{"compound": "amorphous InGaZnO4 quenched at 3 K/ps", "system": "O atom (bonded to 2 In and 1 Zn at 1.89 to 2.14 Å), quenched structure 4, no defects", "method": "HSE06 on r2SCAN geometries", "remark": "such values missed their lab check; a learned potential made the glass", "C_Q(¹⁷O) [MHz]": 5.68}
{"compound": "In-Ga-Zn oxide (amorphous, 1:3:6 metal atomic ratio)", "system": "O atom (neighbours Ga at 1.84 Å (which has 4 O), Ga at 1.88 Å (4 O), Zn at 1.98 Å (4 O); 3.63 Å from the defect) at an O vacancy (charge 0; the missing O was bonded to 2 Ga and 1 Zn; nearest metals Ga at 1.3 Å, Ga at 1.3 Å, Zn at 3.0 Å, Zn at 3.0 Å and Zn at 3.5 Å)", "method": "HSE06 on r2SCAN geometries", "remark": "such values missed their lab check; a learned potential made the glass; includes a lasting rearrangement of the glass", "C_Q(¹⁷O) [MHz]": 5.86, "quadrupolar asymmetry parameter ηQ": 0.67}
{"compound": "In-Ga-Zn oxide (amorphous, 4:2:3 metal atomic ratio)", "system": "O atom (bonded to 3 In; 3.10 Å from the defect) at an O vacancy holding two H (charge 0; as two H on metals; the missing O was bonded to 3 In; nearest metals In at 1.9 Å, In at 2.2 Å, In at 2.3 Å, Zn at 2.9 Å and Zn at 3.2 Å)", "method": "HSE06 on r2SCAN geometries", "remark": "such values missed their lab check; a learned potential made the glass; the sign means little, as η is near 1", "C_Q(¹⁷O) [MHz]": 3.84}